First-principles data

| Compound | Space group | Case | Theory | Remark | Result |
|---|---|---|---|---|---|
| PdAg2F5 | C2/c | (110) surface, 9.6 Å film | GGA-PBEsol | - | average nearest-neighbor distance ⟨dNN⟩ 2.056 angstrom; separation of the film's two opposite outermost atomic planes 8.491 angstrom; shortest interatomic distance 1.938 angstrom |
| (1 1 0) HfZrBi surface | I4mm | 10.6 Å film | HSE | - | N(E) within ~0.2 eV of EF 0.750 states/eV per atom |
| Sc3Pd2 | P4/mbm | (100) surface, 3.6 Å film | GGA-PBEsol | - | surface energy 1.59 J m-2 |
| γ-trititanium pentoxide | C2/c | point defect Pt_{Ti} (site 2 of 2), 1 in 12 | GGA-PBEsol | - | energy of substitution 5.88 eV |
| (1 0 0) SrPd2GaSi surface | P4/nmm | 6.4 Å film | HSE | doubtful: it includes the strain energy of another functional's geometry | surface energy 0.90 J m-2 |
| Pd3PtZnCd | I4/mmm | - | HSEsol | - | V/N 14.9 A^3/atom |
| Na2TiTeO6 | R-3 | (11-20) surface, 10.8 Å film | HSE | - | calculated band-gap energy 3.79 eV |
| (1 0 0) K3NiO2 surface | P4_2/mnm | 12.0 Å film | r²SCAN | - | average nearest-neighbor distance ⟨dNN⟩ 2.146 angstrom; separation of the film's two opposite outermost atomic planes 10.06 angstrom; shortest interatomic distance 1.707 angstrom |
| (1 0 0) Mg3Ge2 surface | P4_32_12 | 5.3 Å film | GGA-PBEsol | - | surface energy 0.75 J m-2 |
| Hf2TaTiV4Ge4 | Amm2 | - | GGA-PBEsol | - | V/N 15.5 A^3/atom |
| Ga2Al5PAs6 | Cm | point defect V_{Al} (q = 0) (site 4 of 5), 28-atom cell | GGA-PBEsol | doubtful | total spin moment per cell 0.318 Bohr magnetons; max. atomic spin moment ms 0.072 Bohr magnetons |
| Ba2ScP2 | C2/c | - | OFR2 | - | N(E) within ~0.4 eV of EF 0.617 states/eV per atom |
| Y3Pd2Zn | P4/mmm | - | r²SCAN | - | cell length a 3.544 angstrom; c-axis length 10.39 angstrom |
| (0001) alpha-quartz silica surface | - | 9.1 Å film | r²SCAN | - | average nearest-neighbor distance ⟨dNN⟩ 1.584 angstrom; separation of the film's two opposite outermost atomic planes 8.212 angstrom; shortest interatomic distance 1.513 angstrom |
| GaAl4PSb4 | Cm | point defect Al_{Sb} (q = 0) (next to 3 Al and 1 Ga), 30-atom cell | DD-r²SCANH | doubtful: the moment doesn't fit the electron count, so bands are partly filled on this k-mesh | calculated maximum bandgap in the neighbourhood of the Fermi energy 0.296 eV; calculated gap between the highest occupied and lowest unoccupied levels 0.000 eV; total spin moment per cell 1 Bohr magnetons; max. atomic spin moment ms 0.110 Bohr magnetons |
| YAg9Bi2 | P-1 | point defect Ag_{Bi} (q = 0), 36-atom cell, from the pure elements | r²SCAN | - | formation enthalpy 0.30 eV |
| PtBiS | P213 | (001) surface, 9.4 Å film | r²SCAN+SOC | - | N(E) within ~0.2 eV of EF 0.341 states/eV per atom |
| Hf5TiN6 | P-6m2 | point defect Zr_{Hf} (site 3 of 3), 1 in 20 | r²SCAN | - | N(E) within ~0.4 eV of EF 0.245 states/eV per atom |
| CaRu2Zn2B | P4/mmm | point defect V_{B} (q = 0), 24-atom cell, from the pure elements | PET-MAD-S 1.6 (machine-learned potential) | - | formation enthalpy 1.81 eV |
| Ca3MgPd8 | Cm | point defect V_{Pd} (q = 0) (site 4 of 4), 36-atom cell, from the pure elements | r²SCAN+D3(BJ)-ATM | - | formation enthalpy 1.79 eV |
| MgSc2InN | P4/mmm | point defect In_{Sc} (q = 0), 30-atom cell, from the pure elements | HSE | doubtful: it includes the strain energy of another functional's geometry | formation enthalpy 3.18 eV |
| HgZnSeTe | P-4m2 | In substituting for Zn (next to 4 Te), 1 in 8 | TM | doubtful: it includes the strain energy of another functional's geometry | energy of substitution 0.81 eV |
| (1 1 0) FeNi5 surface | P4/mmm | 3.5 Å film | LDA | doubtful: it includes the strain energy of another functional's geometry | surface energy 3.14 J m-2 |
| Rb2Co2NiS4 | Fmmm | - | vdW-DF2 | doubtful: the gap is so narrow that the bands may be inverted | effective mass of electrons 3.90 mₑ |